crystal	symmetry	functional	remark	heat of formation [eV atom⁻¹]
tetragonal Ca2Cu3AlPb4 intermetallic	P-4m2, tetragonal	TM	doubtful: it includes the strain energy of another functional's geometry	-0.04
tetragonal hafnium vanadium silicide Hf2VSi2	P4/mbm, tetragonal	BLYP	-	-0.52
hexagonal Fe3InSn2 intermetallic	P6/mmm, hexagonal	MACE-MPA-0 (machine-learned potential)	not the ground state	0.04
orthorhombic zirconium molybdenum chromium nitride ZrMoCrN3	Imm2, orthorhombic	GGA-PBEsol	-	-0.79